PBEsol run on SrLiSF (P4/nmm) finished: wavenumber of the lowest-lying optical phonon at the Brillouin zone centre (negative if imaginary) = 106.8 cm^-1, average electronic part of the relative permittivity = 3.839, direction-averaged n(0) = 1.959, optical anisotropy Δn (ne − no) = -0.093